Simulation summary

1. orthorhombic InPd4Sr2As3 in C222, La replacing Sr, 1 in 6: r²SCAN+D3(BJ)-ATM substitution energy -0.82 eV
2. monoclinic Nb2AlLaO8 in P2: HSE06 volume 12.0 Å³/atom
3. cubic SrBa3Po4 in Pm-3m: HSE06 formation energy -1.79 eV/atom
4. Ga3PAs2, (010)-oriented film, about 10 Å thick ({10-10} on the underlying hexagonal axes): HSE06 ionization energy 5.30 eV
5. trigonal Ga3InTe3Se in P3m1, Bi replacing Se, 1 in 4: SevenNet-0+D3(BJ) (machine-learned potential) substitution energy 1.61 eV
6. rock-salt zirconium nitride(0 0 1) surface, 6.8 Å film: LDA (remark: doubtful: it includes the strain energy of another functional's geometry) surface energy 1.90 J/m2
7. Zn2YBaGe2, (11-20)-oriented film, about 8 Å thick (on the ordered crystal's own axes), with Li for the outermost Zn: HSE06 density of states within about 0.2 eV of the Fermi level 0.199 states/eV per atom
8. monoclinic ZnPbSeTe in P2/m: MACE-MPA-0 (machine-learned potential) volume 26.9 Å³/atom
9. monoclinic Mo5WTa6 in C2/m, vanadium replacing Mo (site 3 of 3), 1 in 10: PBEsol lattice constant a 7.817 Å, lattice constant b 13.54 Å, lattice constant c 4.517 Å, mean distance from the doped site to its 8 nearest neighbours 2.764 Å, change in volume per atom -0.410 %
10. orthorhombic Co4La2SiGeN2 in Amm2: HSEsol calculated band gap 0.00 eV
11. monoclinic GeSi7 in P2/c, neutral Ge self-interstitial, 32-atom cell, Si-rich: r2SCAN formation energy 4.03 eV
12. monoclinic CuSr2AsO in P2_1/m: MACE-MPA-0 (machine-learned potential) volume 21.6 Å³/atom
13. trigonal Pd25Ge9 in P-3: LDA (remark: doubtful: it includes the strain energy of another functional's geometry) formation energy -0.44 eV/atom
14. cubic InNb3 in Pm-3n: LDA (VWN) density of states within about 0.4 eV of the Fermi level 1.367 states/eV per atom
15. tetragonal Al2Te5 in I4/m: r²SCAN+D3(BJ) formation energy -0.38 eV/atom
16. rhombohedral FeLa2LiO6 in R-3, Bi replacing Li, 1 in 4: r²SCAN+rVV10 (remark: not the ground state) net spin moment of the cell 16 μB, largest spin moment on one atom 3.248 μB